{"compound": "N on O's site near the interface of amorphous HfO2 on amorphous InGaZn4O7", "system": "6.5 Å into the amorphous InGaZn4O7 from interface 2, at a site bonded to 1 Ga + 1 In + 2 Zn", "method": "hybrid DFT (HSE06)", "remark": "one site in one model; a metastable level; this method missed its lab check", "thermodynamic charge-state transition energy (0/-1) measured from the valence band top of amorphous InGaZn₄O₇ [eV]": 1.42, "CTL (0/-1) depth below the a-InGaZn₄O₇ CBM [eV]": 1.05, "thermodynamic charge-state transition energy (0/-1) measured from the valence band top of amorphous HfO₂ [eV]": 1.45, "CTL (0/-1) depth below the a-HfO₂ CBM [eV]": 4.10}
{"compound": "SiI₃CH₂CHCH₂* → CH₂CHCH₂* + SiI₃* on Co/Si-terminated CoSi₂(110)", "method": "harmonic transition-state theory on rev-vdW-DF2", "remark": "this method missed its lab check on barriers", "log10(kf/s⁻¹) at 200 °C": 1.9, "log10(kf/s⁻¹) at 300 °C": 4.0, "log10(kf/s⁻¹) at 400 °C": 5.5, "300 °C reverse rate constant per site at unit coverages, log10(k/s⁻¹)": -4.6, "common logarithm of the reaction probability per molecule striking the surface from the gas at 300 °C": -1.6}
{"compound": "cubic yttrium(III) oxide", "space_group": "Ia3̄", "system": "silicon–zirconium complex (Si_{Y}–Zr_{Y}), charge -2, C1 symmetry, atom: the defect's Si, with 2 O as neighbours", "method": "DFT (r2SCAN)", "O-Si-O angle [deg]": 106}
{"compound": "monoclinic hafnium dioxide", "space_group": "P2₁/c", "system": "magnesium–titanium complex (Mg_{Hf}–Ti_{Hf}), charge 0", "method": "DFT (r2SCAN)", "remark": "such values missed their lab check", "initial-state O 1s BE shift vs. pristine bulk (one atom at 3.0 Å from the defect center, lower-valued of 2 distinct environments there) [eV]": -0.42, "initial-state chemical shift of the oxygen 1s binding energy, referenced to the perfect lattice, for the atom with the higher value of 2 distinct kinds lying 3.0 Å from the centre of the defect [eV]": 0.06, "initial-state chemical shift of the oxygen 1s binding energy for one atom 3.1 Å from the centre of the defect, referenced to the perfect lattice [eV]": 2.34, "initial-state chemical shift of the oxygen 1s binding energy for one atom 3.2 Å from the centre of the defect, referenced to the perfect lattice [eV]": -0.50, "initial-state chemical shift of the oxygen 1s binding energy for one atom 3.7 Å from the centre of the defect, referenced to the perfect lattice [eV]": 0.34, "initial-state chemical shift of the oxygen 1s binding energy for one atom 3.9 Å from the centre of the defect, referenced to the perfect lattice [eV]": -0.33}
{"compound": "SiHCl₃* dissociation into SiHCl₂* and Cl* on Si-terminated NbSi₂(101̄2) with 16.9 preadsorbed Nb atoms per nm²", "system": "1.53 nm² cell", "method": "RPBE//rev-vdW-DF2", "remark": "the surface itself rearranges; counts from the reactant's rearranged layer; the layer is metastable; the path may rise further; only an estimate, as no saddle converged; a reactant or product has no intact minimum", "ETS − E(gas-phase reactant) [eV]": 0.19}
{"compound": "InAlP2 (P-4m2) with Cd on 3.12% of the In sites (3.4×10²⁰ cm⁻³)", "system": "ordered alloy, periodic array of neutral dopants, at the undoped r2SCAN lattice, no spin-orbit coupling", "method": "DFT (r2SCAN)", "remark": "not checked against measurements", "Bloch spectral weight of the unfolded band at the Fermi level EF [%]": 69, "fraction of the band's weight on cadmium at the Fermi surface [%]": 5.0, "site-projected band weight at the Fermi surface (replaced atom, before doping) [%]": 0.5}
{"compound": "regular Si–O bond, near-interface, SiO₂ on 4H-SiC polar faces", "system": "0.1 Å into the amorphous SiO2 from interface 1, the Si face, (0001), of 4H-SiC against SiO2, total charge 0, reaction: Si-O + H2O → Si-OH + H-O", "method": "r2SCAN+rVV10", "remark": "one path at one site in one model; the bonds that change differ from those named; the climb out of an intermediate well exceeds this barrier; more than one step, with one saddle converged; not checked against measurements", "Ea,rev [eV]": 0.17}
{"compound": "single Cr adatom at an A step (with a square microfacet) of Au(111)", "method": "transition-state theory on PBEsol with r2SCAN+rVV10's prefactor", "remark": "the same calculation in r2SCAN+rVV10 missed its lab check on barriers; the prefactor is assumed, and may be tenfold off; only a scale, as the barrier is under 3 kT", "exchange-mediated step-descent rate per path, 400 °C [s⁻¹]": 7.9e+10}
{"compound": "ruthenium monosilicide (RuSi)", "space_group": "Pm3̄m", "system": "sodium diffusion via vacancies, on Si's site, paired with a vacancy of Si, rich limits set by the pure elements or spontaneous vacancies, ignoring other compounds", "method": "DFT (r2SCAN)", "remark": "this method missed its lab check; may not be converged with the cell's size; diffusion in real samples may be far faster", "activation energy for diffusion including vacancy formation in the ruthenium-rich limit [eV]": 2.76, "activation energy for diffusion including vacancy formation in the silicon-rich limit [eV]": 3.03}
{"compound": "dissociation of adsorbed HCO into adsorbed CO and H on the Hf/N-terminated HfN(100) surface", "method": "harmonic transition-state theory on RPBE//rev-vdW-DF2", "remark": "no saddle was found on the path", "log10(kf/s⁻¹) at 200 °C": 8.1, "log10(kf/s⁻¹) at 300 °C": 9.3, "log10(kf/s⁻¹) at 400 °C": 10.1, "300 °C reverse rate constant per site at unit coverages, log10(k/s⁻¹)": 7.7}
{"compound": "etch reaction of SiH₂(OH)-SiH₃ with NH₄⁺/F⁻ (silicon cluster model, Si-Si bond breaking, aqueous)", "system": "3 further explicit waters, etchant at 1 mol/L, its parts already together, associative path", "method": "PBE0-D3(BJ)/SMD//B3LYP-D4", "remark": "this method missed its lab check", "largest free energy barrier at 25 °C measured from the reactants or any preceding minimum [kJ/mol]": 59.7, "lg(k/s⁻¹) per bond from Eyring theory at 25 °C and c(preassociated etchant) = 1 mol/L": 2.3}
{"compound": "amorphous Ga-Zn oxide (Ga:Zn = 2:1)", "system": "O atom (bonded to 3 Ga; 3.71 Å from the defect) at interstitial H (charge +1; as a hydroxyl; nearest metals Ga at 2.4 Å, Zn at 2.5 Å, Ga at 2.5 Å, Ga at 2.6 Å and Zn at 3.3 Å)", "method": "LAK on r2SCAN geometries", "remark": "such values missed their lab check; a learned potential made the glass", "¹⁷O quadrupole coupling constant (C_Q) [MHz]": 5.35}
{"compound": "rutile GeO2 (P42/mnm) with Nb on 2.08% of the Ge sites (7.5×10²⁰ cm⁻³)", "system": "periodic array of neutral dopants, at the undoped r2SCAN lattice, no spin-orbit coupling", "method": "DFT (r2SCAN)", "remark": "not checked against measurements", "total spin moment per impurity [μB]": 0.99, "site-projected magnetic moment of Nb [μB]": 0.75, "magnetic moment on the atoms neighboring Nb [μB]": -0.05}
{"compound": "amorphous In-Ga-Zn-O (In:Ga:Zn = 10:1:1)", "system": "O atom (bonded to 3 In and 1 Ga; 3.93 Å from the defect) at an O vacancy with one H 2.6 Å away (charge -1; as H on metal; the missing O was bonded to 3 In; the metals nearest to the vacant site are In at 1.9 Å, In at 2.2 Å, In at 2.3 Å, In at 2.9 Å and Zn at 3.2 Å)", "method": "HSE06 on r2SCAN geometries", "remark": "such values missed their lab check; a learned potential made the glass; it may ionize in a larger cell; metals trap two of the electrons, and in HSE06 such forms are almost never as stable as charge +1", "¹⁷O quadrupole coupling constant (C_Q) [MHz]": 1.58}
{"compound": "dititanium nitride (Ti₂N)", "space_group": "P4₂/mnm", "system": "yttrium diffusion via vacancies, on Ti's site, paired with a vacancy of Ti", "method": "DFT (r2SCAN)", "remark": "not checked against measurements", "solute–vacancy binding energy (positive = attractive) [eV]": 0.37}
{"compound": "zincblende boron monophosphide", "space_group": "F4̄3m", "system": "carbon in an interstitial position (Cᵢ), neutral, 1e20 defects/cm³", "method": "PBEsol (partly with r2SCAN force constants) + T-matrix and Boltzmann transport", "remark": "the same calculation in r2SCAN missed its lab check; from a small supercell, whose images affect the defect strongly; the force constants are rough", "defect contribution to the mean phonon scattering rate at 1.5 THz [ns⁻¹]": 1.5, "defect contribution to the mean phonon scattering rate at 2 THz [ns⁻¹]": 6.4, "defect contribution to the mean phonon scattering rate at 3 THz [ns⁻¹]": 110, "defect contribution to the mean phonon scattering rate at 4 THz [ns⁻¹]": 290, "defect contribution to the mean phonon scattering rate at 6 THz [ns⁻¹]": 150, "defect contribution to the mean phonon scattering rate at 8 THz [ns⁻¹]": 110}
{"compound": "reaction Ru(dmbd)(CO)3* → Ru(dmbd)(CO)2* + CO* on Al-terminated RuAl(100) precovered with 14.9 Al per nm²", "system": "1.61 nm² cell, dmbd: 2,3-dimethylbutadiene", "method": "RPBE//rev-vdW-DF2", "remark": "the surface itself rearranges; an adsorbed state may be short-lived; the saddle has no imaginary mode on a rigid slab; the layer is metastable; the saddle is mainly another motion than the bond's breaking; the reactant is unbound in this method, so this means little", "transition-state energy relative to the adsorbed reactant [eV]": 0.54}
{"compound": "antipolar Pbca phase of HfO₂ with Ca substituted on 6.25% of the cation sites and 3.12% of the O sites vacant for charge compensation", "system": "clamped to the polar phase's (111) plane at -2% biaxial strain, in its own lowest orientation, one quasi-random Hf30Ca2O62 cell", "method": "r2SCAN+rVV10", "remark": "not checked against measurements", "short lattice constant of the pseudocubic cell [angstrom]": 4.975, "middle pseudocubic lattice parameter [angstrom]": 5.065, "long-axis lattice parameter of the pseudocubic cell [angstrom]": 5.204}
{"compound": "a-SiO₂ (4.1 OH/nm²)", "system": "those unreacted O-H bonds that were held in place (2 per cell) around the step O-H* + SiMe3(NEt2) → O-SiMe2(NEt2)* + CH4, 1.5 nm² cell", "method": "finite-field PBEsol", "remark": "not checked against measurements; one small patch, and a learned potential made the glass; each bond is taken as a local mode", "sum of the infrared intensities of their stretching vibrations before the step, for light polarized along the surface normal [km/mol]": 22}
{"compound": "anatase titanium(IV) oxide", "space_group": "I4₁/amd", "system": "substitutional vanadium impurity at the titanium site, charge 0, spin 1/2, about Cs symmetry, nucleus: O with 2 Ti at 1.88 to 1.90 Å and 1 V at 2.08 Å, 2.08 Å from the atom with the most spin", "method": "r2SCAN on HSE06 geometries", "remark": "in a test radical the isotropic part was over 25% off the all-electron value", "¹⁷O Fermi contact term [MHz]": -1.51, "anisotropic ¹⁷O hyperfine coupling constant b (A∥ = a + 2b) [MHz]": -2.46}
{"compound": "hexagonal lanthanum(III) oxide", "system": "substitutional fluorine impurity at the oxygen site (F_{O}), on the O site with 6 La neighbours at a mean 2.73 Å, net spin 0 μB at charge +1 and 1 μB at charge 0", "method": "hybrid DFT (HSE06)", "remark": "from an extrapolated curve; such barriers missed their lab check, and real ones can be far lower", "classical thermal barrier for electron capture from the 1D configuration-coordinate model, starting charge state +1 [eV]": 0.11, "electron capture barrier from Marcus theory (initial charge state +1) [eV]": 0.13}
{"compound": "gas-phase oxidative addition of SiHCl₃ to Pt(CH₃)₂ to form PtH(SiCl₃)(CH₃)₂", "method": "PBE0-D3(BJ)//ωB97X-D3(BJ)", "remark": "the same calculation in ωB97M-V missed its lab check on transition metals' reaction enthalpies; a species has a lower, rearranged form; the bond is only partly broken in the product", "ΔrH(298 K) [kJ/mol]": -106.7}
{"compound": "organosilicate glass (SiCOH) with CH3/Si = 1/3 (Si₃₀C₁₀O₅₅H₃₀ model)", "system": "reaction Si-O + CH3OH → Si-OCH3 + H-O of one molecule with one Si-O bond, lowest found in a search over such bonds", "method": "r2SCAN on r2SCAN+rVV10 geometries", "remark": "barely checked against measurements; the glass is a bond-switching model; probably about 0.2 eV too low, to judge by coupled cluster on molecules", "TS energy (relative to the isolated molecule and bare glass) [eV]": 0.57}
{"compound": "TaCl₅* dissociation into TaCl₄* and Cl* on Al-terminated Al₃Ta(110) with 17.2 preadsorbed H atoms per nm²", "system": "1.4 nm² cell", "method": "r2SCAN+rVV10//rev-vdW-DF2", "remark": "the same calculation in rev-vdW-DF2 missed its lab check on clean surfaces' barriers; the surface itself rearranges; the search may have missed a lower arrangement of the layer; may include a further rebuilding of the surface; any barrier to entering the layer is left out", "ETS − E(gas-phase reactant) [eV]": -1.71}
{"compound": "zirconium disilicide (ZrSi₂)", "space_group": "Cmcm", "system": "antimony diffusion via vacancies, on Si's site, paired with a vacancy of Si, axes c < a < b", "method": "DFT (r2SCAN)", "remark": "not checked against measurements", "solute–vacancy binding energy (positive = attractive) [eV]": 0.21}
{"compound": "reactant complex of the gas-phase protolysis Ti(CH3CH(CH3)O)4 + HCl → Ti(CH3CH(CH3)O)3Cl + CH3CH(CH3)OH", "system": "singlet", "method": "PBE0-D3(BJ)//ωB97X-D3(BJ)", "remark": "not checked against measurements", "relative enthalpy ΔH at 298 K (isolated reactants taken as zero) [kJ/mol]": -40.7}
{"compound": "adsorbate-free Al (111) facet", "system": "surface Al atom (bonded to 8 Al, and to C of the adsorbate; 0.3 Å above the adsorbate-free surface's top heavy atom) beside intact adsorbed hexafluorobutadiene, coverage 0.91 per nm²", "method": "r2SCAN ΔSCF on r2SCAN+rVV10 geometries", "remark": "its lab check passed, but had no case like this; at best metastable, as a reacted form is lower", "Al 2p3/2 core-level binding energy relative to EF (calibrated against one experimental peak) [eV]": 72.54, "Al 2p3/2 BE shift from the substrate signal [eV]": -0.11, "Al 2p3/2 initial-state shift vs. the substrate line [eV]": -0.18, "final-state contribution to the Al 2p3/2 core-level shift relative to the substrate peak [eV]": 0.07}
{"compound": "nickel disilicide (NiSi₂)", "space_group": "Fm3̄m", "system": "substitutional molybdenum impurity at the nickel site (Mo_{Ni}), rich limits set by the pure elements or spontaneous vacancies, ignoring other compounds", "method": "optB86b-vdW on r2SCAN geometries", "remark": "not checked against measurements", "solution energy of Mo under Ni-rich conditions, relative to bulk Mo [eV]": 1.64, "solution energy of Mo under Si-rich conditions, relative to bulk Mo [eV]": 0.66}
{"compound": "MgZnO2", "space_group": "Pmc21", "system": "interstitial Ar, an ordered alloy, in the growth that favours it most, with chemical potentials relative to the elements of 0 eV for Ar", "method": "r2SCAN with HSE06 band edges", "remark": "a lower state may be missing; not checked against measurements", "formation energy in the 0 charge state with the Fermi level at the valence band maximum [eV]": 5.15, "defect formation enthalpy with the Fermi energy at midgap [eV]": 5.15}
{"compound": "Pd atom adsorbed on the surface of a freestanding 1T-ZrS₂ monolayer", "method": "r2SCAN+rVV10", "favoured charge state q for EF in the middle of the gap [e]": 0.00}
{"compound": "elementary reaction HCN* → CH* + N* on Si-terminated WSi₂(112) (tetragonal phase) at a preadsorbed Si coverage of 14.5 nm⁻²", "system": "1.24 nm² cell", "method": "RPBE//rev-vdW-DF2", "remark": "an adsorbed state may be short-lived; the surface itself rearranges; the search may have missed a lower arrangement of the layer", "transition-state energy relative to the adsorbed reactant [eV]": 0.40}
{"compound": "dipalladium silicide (Pd₂Si)", "space_group": "P6̄2m", "system": "platinum diffusing interstitially", "method": "PBEsol on r2SCAN geometries", "remark": "not checked against measurements; the whole cell distorts, so it may depend on the cell's size", "migration energy for three-dimensional diffusion [eV]": 1.77, "transition-state solution energy of Pt, highest saddle, vs. elemental bulk Pt [eV]": 2.23, "migration barrier for purely interstitial diffusion, without occupying a host lattice site [eV]": 2.53}